Calculated properties

When a neutral Ti vacancy in TiSiO4 in I-4 (24-atom cell, from the pure elements) is calculated with LDA (remark: doubtful: it includes the strain energy of another functional's geometry), the formation energy is 18.64 eV.

We ran PBE on the (10-10) surface of zirconium(III) nitride in P6<sub>3</sub>/mmc (d<sub>slab</sub> = 8.2 Å) and found that its work function Φ is 3.31 eV. In experiments on ZrN (Fm-3m), the work function is 3.9 eV.

When a sheet of PtHfS<sub>2</sub>Se<sub>2</sub> in Pm (1-layer slab) is calculated with HSE06@PBE, the calculated smallest direct gap is 1.635 eV.

When a neutral Sn-on-Se antisite (next to 3 Bi and 3 Sb) in SnBiSbSe4 in R3m (28-atom cell) is calculated with rev-vdW-DF2, the average displacement of first-nearest-neighbor atoms away from the defect site is 0.000 Å and the maximum host-atom displacement is 0.304 Å.

We ran PBE+D3(BJ) on a sheet of GaInSe<sub>2</sub> in R3m (1-layer slab) (remark: doubtful) and found that its electron affinity (EA) is 4.24 eV.

We ran PBE on LiNa<sub>3</sub>Cl<sub>4</sub> in Pm-3m and found that its mass density is 2.059 g cm⁻³, its avg. NN distance r<sub>NN</sub> is 2.800 Å, its a is 5.599 Å, its mean Na–neighbor distance (6 nearest neighbors) is 2.800 Å and its mean Li–neighbor distance (6 nearest neighbors) is 2.800 Å.

We ran r2SCAN+rVV10 on a sheet of lead(II) selenite in P2<sub>1</sub>/m (layer count 3) and found that its ionisation energy is 5.99 eV.

When Cd<sub>3</sub>Zn<sub>2</sub>S<sub>3</sub>Se<sub>2</sub> in Cm is calculated with Stillinger-Weber (force field), the volume is 23.9 Å3/atom.